Simulation summary

N substituting for O, with F added, near the a-Al2O3/a-InGaZnO4 interface, 0.2 Å into the amorphous InGaZnO4 from interface 1
functional: HSE06 hybrid DFT
remark: one site in one model; includes a wider rearrangement of the stack; its depth differs with its charge; an unsure charge correction; not checked against measurements
detachment energy of fluorine as a free atom, with the charge state staying at +5: 2.40 eV

F-decorated V_O near the interface between the (100) face of orthorhombic HfO2 and amorphous SiO2, 0.3 Å into the orthorhombic HfO2 from interface 1
functional: HSE06 hybrid DFT
remark: one site in one model; not checked against measurements
binding energy (positive if bound) relative to a free F atom (Fermi level at the VBM of orthorhombic HfO2): 2.27 eV
binding energy (positive if bound) relative to a free F atom (Fermi level at mid-gap of orthorhombic HfO2): 5.28 eV
binding energy (positive if bound) relative to a free F atom (Fermi level at the CBM of orthorhombic HfO2): 1.89 eV

near-interface V_O–F complex for a-Al2O3 on SnO(001), 1.1 Å into the amorphous Al2O3 from interface 1
functional: HISS
remark: one site in one model; not checked against measurements
detachment energy of fluorine as a free atom, with the charge state staying at +1: 7.56 eV
energy cost of removing the bound F as a free atom with the Fermi energy at the valence band edge E_v of SnO: 6.96 eV
BE w.r.t. free F atom (positive = bound, midgap E_F in SnO): 6.76 eV
E_bind(F) (isolated-atom reference, exothermic positive, E_F = E_CBM of SnO): 6.56 eV

Se vacancy with added F near the interface of h-BN on monolayer WSe2, 1.6 Å into the monolayer WSe2 from interface 1
functional: HISS
remark: one site in one model; includes a wider rearrangement of the stack; not checked against measurements
detachment energy of fluorine as a free atom, with the charge state staying at 0: 4.15 eV
detachment energy of fluorine as a free atom, with the charge state staying at -1: 3.58 eV
detachment energy of fluorine as a free atom, with the charge state staying at -2: 3.70 eV
E_b (>0 bound, free F atom reference) with E_F at the VBM of ML WSe2: 4.87 eV
binding energy of F relative to the free atom (positive = bound), Fermi energy at the gap centre of monolayer WSe2: 4.15 eV
binding energy (positive if bound) relative to a free F atom, Fermi level at the CBM of monolayer WSe2: 3.58 eV

O vacancy with added F near the amorphous HfO2/amorphous Al2O3 interface, 5.0 Å into the amorphous Al2O3 from interface 1
functional: HSE06 hybrid DFT
remark: one site in one model; includes a wider rearrangement of the stack; an unsure charge correction; not checked against measurements
detachment energy of fluorine as a free atom, with the charge state staying at +1: 6.83 eV